We ran HSE on Sn substituting for Zr (site 1 of 4) in HfZr4TiN6 (P3m1) (1 in 16) and found that its average DOS within approximately ±0.4 eV of the Fermi level is 0.289 states/eV per atom. When orthorhombic ordered Hf0.5Zr2.5In4 (No. 65) is calculated with r²SCAN, the average DOS within approximately ±0.4 eV of the Fermi level is 0.632 states/eV per atom and the energy of mixing ΔE_mix (reference states: Hf3In4 and Zr3In4, both in space group P4/mbm) is -4.575 meV/atom. We ran r2SCAN+rVV10 on a neutral vacancy on the boron sublattice (V_{B}) (next to 2 B, 1 Co and 7 Fe) in monoclinic B4Co3Fe5 (No. 8) (supercell of 36 atoms) and found that its average DOS within approximately ±0.4 eV of the Fermi level is 0.553 states/eV per atom, its spin polarisation of the electronic states near the Fermi level is -48.71 %, its total spin moment ms of the cell is 48.33 μB and its maximum local spin moment is 2.769 μB. We ran r2SCAN+D3(BJ)-ATM on a neutral boron interstitial defect (B_{i}) in tetragonal GaNSc2Y (No. 123) (supercell of 30 atoms) and found that its average DOS within approximately ±0.4 eV of the Fermi level is 0.403 states/eV per atom. We ran r²SCAN on a neutral Nb-on-Zr antisite in ZrNbRu2 (P4/mmm) (32-atom cell) and found that its average DOS within approximately ±0.4 eV of the Fermi level is 0.796 states/eV per atom. We ran r²SCAN on a neutral vacancy on the barium sublattice (V_{Ba}) (8-fold site) in tetragonal Ba3GaO5 (No. 140) (supercell of 36 atoms) and found that its average DOS within approximately ±0.4 eV of the Fermi level is 1.142 states/eV per atom. We ran r²SCAN on tetragonal AsCo4Ge3La2 (No. 99) and found that its average DOS within approximately ±0.4 eV of the Fermi level is 0.638 states/eV per atom, its spin polarisation of the electronic states near the Fermi level is -1.70 % and its maximum local spin moment is 1.028 μB. We ran HSE on an arsenic atom occupying a selenium lattice site (As_{Se}) (next to 3 Cr and 1 In) in tetragonal CoCr4InSe8 (No. 119) (1 out of 16) and found that its average DOS within approximately ±0.4 eV of the Fermi level is 0.194 states/eV per atom, its spin polarisation of the electronic states near the Fermi level is 88.74 %, its total spin moment ms of the cell is 18.86 μB and its maximum local spin moment is 3.233 μB. We ran GGA-PBEsol on CaPb3 (Pm-3m) (remark: doubtful) and found that its average DOS within approximately ±0.4 eV of the Fermi level is 0.475 states/eV per atom. When orthorhombic CaCuO2 (No. 65) is calculated with rev-vdW-DF2, the average DOS within approximately ±0.4 eV of the Fermi level is 0.189 states/eV per atom. We ran DFT-LDA on Ga2NAs (R3m) (remark: doubtful) and found that its average DOS within approximately ±0.4 eV of the Fermi level is 0.124 states/eV per atom. When neutral silicon on the germanium site (Si_{Ge}) in hexagonal Ge3Ir6SiY (No. 187) (supercell of 33 atoms) is calculated with r2SCAN-L, the average DOS within approximately ±0.4 eV of the Fermi level is 0.363 states/eV per atom. When In substituting for Al (site 3 of 4) in Ag2Cu3Al2 (P3m1) (25% In) is calculated with vdW-DF3-opt2, the average DOS within approximately ±0.4 eV of the Fermi level is 0.250 states/eV per atom. When Ag substituting for Cu in Sr3Au4Cu2 (C2/m) (1 in 6) is calculated with BEEF-vdW, the average DOS within approximately ±0.4 eV of the Fermi level is 0.377 states/eV per atom. We ran HISS on monoclinic Al3C3Hf4Nb2 (No. 15) and found that its average DOS within approximately ±0.4 eV of the Fermi level is 0.270 states/eV per atom. We ran DFT-LDA on orthorhombic Al4Co2Ir (No. 65) and found that its average DOS within approximately ±0.4 eV of the Fermi level is 0.467 states/eV per atom. We ran DFT-LDA on the neutral rhenium self-interstitial (Re_{i}) in orthorhombic Mo3ReS4Se4 (No. 44) (supercell of 24 atoms) (remark: doubtful: the cells may differ in a second way, such as a distortion that only some of them made, so their differences needn't come from the stated change) and found that its average DOS within approximately ±0.4 eV of the Fermi level is 0.203 states/eV per atom. When trigonal HfN4TiZr2 (No. 156) is calculated with r2SCAN+SOC, the average DOS within approximately ±0.4 eV of the Fermi level is 0.281 states/eV per atom. When hexagonal Co7Pd3 (No. 187) is calculated with HSE, the average DOS within approximately ±0.4 eV of the Fermi level is 0.428 states/eV per atom, the spin polarisation of the electronic states near the Fermi level is -44.11 % and the maximum local spin moment is 2.253 μB. We ran rMS-RPBEl on a nickel atom occupying a niobium lattice site (Ni_{Nb}) (6-fold site) in tetragonal Nb3Si2 (No. 127) (1 out of 18) and found that its average DOS within approximately ±0.4 eV of the Fermi level is 0.497 states/eV per atom. When SnSi5C2Ge4 (P1) is calculated with BEEF-vdW, the average DOS within approximately ±0.4 eV of the Fermi level is 0.183 states/eV per atom. We ran r2SCAN+rVV10 on rock-salt CZr (No. 225) and found that its average DOS within approximately ±0.4 eV of the Fermi level is 0.136 states/eV per atom. We ran DFT-LDA on a neutral Ta vacancy (site 1 of 2) in HfTa4VC4 (P2/m) (30-atom cell) and found that its average DOS within approximately ±0.4 eV of the Fermi level is 0.394 states/eV per atom. We ran HSE on YGeS (I4/mmm) and found that its average DOS within approximately ±0.4 eV of the Fermi level is 0.286 states/eV per atom.